{"compound": "GaN", "system": "Ga-site Be adjacent to a missing N atom, charge +1, spin 1/2, about C3v symmetry, nucleus: Ga with 4 N at 1.94 to 1.97 Å, 5.26 Å from the atom with the most spin, mean of 3 alike", "method": "r2SCAN on HSE06 geometries", "remark": "this charge is never the stable one; rough, as it's sensitive to the k-mesh; the isotropic part lacks core polarization; in a test radical the isotropic part was over 25% off the all-electron value", "isotropic ⁶⁹Ga hyperfine coupling a [MHz]": 16.4, "axial ⁶⁹Ga hyperfine coupling b (A∥ = a + 2b) [MHz]": 0.64}